Calculated properties

Compound; System; Functional; Remark; Result
a-SiO2 with an OH site density of 4.1 sites/nm²; "TiBr4 adsorbed on a full inhibitor layer of (dimethylamino)trimethylsilane (bound by SiMe3(NMe2) + H* → SiC3H9* + C2H7N; 2.8 per nm²), less one molecule per cell,, 1.45 nm² slab cell, gas phase at 10 Pa"; transition-state theory on HSE06-D3(BJ)//r²SCAN+rVV10; "not checked against measurements; one patch of a glass that a learned potential made; the slab has a lower form; with estimated vibrations"; log10 of the equilibrium fractional coverage by the intact molecule, ignoring reactions (400 °C) -8.4
Si(100)-(2×1), with one NH2 and one H on each dimer, and every NH2 on the same side of the row; RuO4 adsorbed, 1.18 nm² cell, gas at 10 Pa; transition-state theory on r²SCAN+rVV10; "not checked against measurements; a lower, reacted state exists; an electron probably moves on adsorption"; log10 of the equilibrium fractional coverage by the intact molecule, ignoring reactions (250 °C) -4.6
amorphous HfO2 with 6.7 OH per nm²; "H2O adsorbed on a full inhibitor layer of octylphosphonic acid (bound by OctPO3H2 + OH* → PC8H17O3* + H* + H2O; 5.0 per nm²), 1.19 nm² cell, gas at 10 Pa"; transition-state theory on optB88-vdW//r²SCAN+rVV10; "r2SCAN+rVV10 missed its lab check on layers' densities and losses; one patch of a glass that a learned potential made"; log10 of the equilibrium fractional coverage by the intact molecule, ignoring reactions (250 °C) -10.1
clean TiN(100) surface; iodoethane adsorbed, 1.16 nm² slab cell, gas phase at 10 Pa; transition-state theory on optB88-vdW//r²SCAN+rVV10; not checked against measurements; log10 of the equilibrium fractional coverage by the intact molecule, ignoring reactions (250 °C) -6.0
bare Ru(0001); "tetrakis(dimethylamido)hafnium adsorbed on a full inhibitor layer of butylsilane (bound by SiH3(nBu) → SiC4H10* + H2; 6.3 per nm²), 1.57 nm² cell, gas at 10 Pa"; transition-state theory on optB88-vdW//r²SCAN+rVV10; "not checked against measurements; the reference layer relaxed to a lower form; with estimated vibrations"; log10 of the equilibrium fractional coverage by the intact molecule, ignoring reactions (250 °C) -7.7
clean W(110) surface; "HfCl4 adsorbed on a full inhibitor layer of benzenethiol (bound by PhSH → C6H5S* + ½ H2; 2.0 per nm²), less one molecule per cell,, 1.48 nm² slab cell, gas phase at 10 Pa"; transition-state theory on optB88-vdW//r²SCAN+rVV10; "not checked against measurements; with estimated vibrations"; log10 of the equilibrium fractional coverage by the intact molecule, ignoring reactions (250 °C) 0.0
amorphous Si3N4 with surface densities of 4.3 NH2 and 4.3 NH per nm²; "bis(cyclopentadienyl)dihydridomolybdenum adsorbed on a full inhibitor layer of acetic acid (bound by AcOH + NH2* → C2H3O2* + NH3; 4.3 per nm²), 1.16 nm² slab cell, gas phase at 10 Pa"; transition-state theory on optB88-vdW//r²SCAN+rVV10; "not checked against measurements; one patch of a glass that a learned potential made; the slab has a lower form; with estimated vibrations"; log10 of the equilibrium fractional coverage by the intact molecule, ignoring reactions (250 °C) -4.0
bare Cu(111); "tetrakis(dimethylamido)hafnium adsorbed on a full inhibitor layer of 1,3-diisopropylimidazol-2-ylidene (bound by IiPr → IiPr*; 1.3 per nm²), less one molecule per cell,, 1.48 nm² cell, gas at 10 Pa"; transition-state theory on rev-vdW-DF2//r²SCAN+rVV10; "not checked against measurements; with estimated vibrations"; log10 of the equilibrium fractional coverage by the intact molecule, ignoring reactions (250 °C) -9.3
amorphous MoO3 with 4.1 OH per nm² (a model of molybdenum's native oxide), carrying the product of O-H* + Mo(NtBu)2(NMe2)2 → O-Mo(NtBu)2(NMe2)* + HNMe2; H2 adsorbed, 1.46 nm² slab cell, gas phase at 10 Pa; transition-state theory on HSE06-D3(BJ)//r²SCAN+rVV10; "not checked against measurements; one patch of a glass that a learned potential made"; log10 of the equilibrium fractional coverage by the intact molecule, ignoring reactions (250 °C) -7.6
clean Mo(110) surface; "MoO2Cl2 adsorbed on a full inhibitor layer of hexanethiol (bound by HexSH → C6H13S* + ½ H2; 5.9 per nm²), 1.54 nm² slab cell, gas phase at 10 Pa"; transition-state theory on r²SCAN+rVV10; "not checked against measurements; it binds more strongly between the inhibitors; with estimated vibrations"; log10 of the equilibrium fractional coverage by the intact molecule, ignoring reactions (400 °C) -8.2
GaN(0001) surface terminated by OH on three quarters of the top Ga and by H2O on the remaining quarter; Mo(CO)6 adsorbed, 1.05 nm² slab cell, gas phase at 10 Pa; transition-state theory on rev-vdW-DF2//r²SCAN+rVV10; "not checked against measurements; the polar slab has an unscreened field; the slab has a lower form"; log10 of the equilibrium fractional coverage by the intact molecule, ignoring reactions (250 °C) -10.3
hydroxylated rutile SnO2 (110) slab with 4.7 terminal OH/nm² and 4.7 bridging OH/nm²; bis(cyclopentadienyl)ruthenium adsorbed, 1.29 nm² slab cell, gas phase at 10 Pa; transition-state theory on HSE06-D3(BJ)//r²SCAN+rVV10; "not checked against measurements; an electron probably moves on adsorption; sensitive to the slab's thickness"; log10 of the equilibrium fractional coverage by the intact molecule, ignoring reactions (250 °C) -6.4
CoSi2(111) (bare, Si-Co-Si termination); tricarbonyl(trimethylenemethane)ruthenium adsorbed, 1.10 nm² slab cell, gas phase at 10 Pa; transition-state theory on r²SCAN+rVV10; "not checked against measurements; a lower, reacted state exists; includes a rearrangement of the surface; the adsorbed molecule has a nearly broken bond"; log10 of the equilibrium fractional coverage by the intact molecule, ignoring reactions (250 °C) 0.0
amorphous WO3 with 4.1 OH per nm² (a model of tungsten's native oxide), carrying the product of O-H* + Ru(C6H6)(chd) → O-Ru(C6H6)(chd·H)*; H2 adsorbed, 1.46 nm² cell, gas at 10 Pa; transition-state theory on rev-vdW-DF2//r²SCAN+rVV10; "not checked against measurements; one patch of a glass that a learned potential made"; log10 of the equilibrium fractional coverage by the intact molecule, ignoring reactions (250 °C) -6.9
clean Co(0001) surface; "tetrakis(dimethylamido)hafnium adsorbed on a full inhibitor layer of butylphosphonic acid (bound by BuPO3H2 → PC4H10O3* + ½ H2; 5.4 per nm²), less one molecule per cell,, 1.47 nm² slab cell, gas phase at 10 Pa"; transition-state theory on rev-vdW-DF2//r²SCAN+rVV10; "not checked against measurements; with estimated vibrations"; log10 of the equilibrium fractional coverage by the intact molecule, ignoring reactions (250 °C) -10.2
Cu2O(100) with 5.6 bridging OH per nm² (a model of copper's native oxide), carrying the product of MoCp2H2 → MoH(C5H5)2* + H*; H2 adsorbed, 1.43 nm² slab cell, gas phase at 10 Pa; transition-state theory on rev-vdW-DF2//r²SCAN+rVV10; not checked against measurements; log10 of the equilibrium fractional coverage by the intact molecule, ignoring reactions (250 °C) -7.2
product state of O-H* + Mo(PhEt)2 → O-Mo(PhEt)(PhEt·H)* on a-Ta2O5 at 4.7 OH nm⁻²; H2 adsorbed, 1.27 nm² slab cell, gas phase at 10 Pa; transition-state theory on r²SCAN+rVV10; "not checked against measurements; includes a rearrangement of the surface; one patch of a glass that a learned potential made; the precursor's own reaction is doubtful; the slab has a lower form"; log10 of the equilibrium fractional coverage by the intact molecule, ignoring reactions (250 °C) -6.8